| crystal | space group | method | result |
|---|---|---|---|
| RuTe2 | Pa-3 | r²SCAN | Ru–Te nearest-neighbor distance 2.67 Å |
| NbSr$_{2}$N$_{3}$ | C2/c | r²SCAN | Nb–N nearest-neighbor distance 1.89 Å; Sr–N nearest-neighbor distance 2.59 Å |
| KAs$_{4}$O$_{6}$I | P6/mmm | r2SCAN+rVV10 | As–O nearest-neighbor distance 1.81 Å; K–O nearest-neighbor distance 3.08 Å; As–I nearest-neighbor distance 3.62 Å |
| sodium hexafluorobismuthate | R-3, No. 148 | r²SCAN | Bi–F nearest-neighbor distance 2.00 Å; Na–F nearest-neighbor distance 2.28 Å |